Simulation summary

Crystal	Case	Theory	Remark	Result
α-cristobalite SiO2(101) slab with single (Q3) silanols at a coverage of 4.9 nm⁻²	N atom (in C4H11GaN2; bonded to 2 C and Ga; accepting an H bond from O; one of 2 alike) of the adsorbed product of the step O-Ga(NMe2)2* + H → O-Ga(NMe2)(NMeCH2)* + H2 (earlier: Ga(NMe2)3 monomer binds at O-H and loses NMe2 as HNMe2), coverage = 0.61/nm2	r2SCAN on r2SCAN+rVV10 geometries	the product may have lower forms	Bader charge of N (ground state) -1.24 e; Bader charge of N (with the core hole, counting its charge) -1.18 e; adsorbate's gain of Bader electrons with the core hole (which overstates the charge transfer) 0.19; range of the initial-state N 1s shifts over the like atoms (highest less lowest) 0.26 eV
β-Si3N4	silicon–hafnium defect pair (Si_N–Hf_Si), charge -2, spin 1/2, on the N site with 3 Si at a mean 1.74 Å, about C1 symmetry, nucleus: Hf with 4 N at 2.07 to 2.93 Å, part of the defect, 2.78 Å from the atom with the most spin	hybrid DFT (HSE06)	the isotropic part lacks core polarization	isotropic ¹⁷⁷Hf hyperfine coupling a 66.0 MHz; axial ¹⁷⁷Hf hyperfine coupling b (A∥ = a + 2b) 8.50 MHz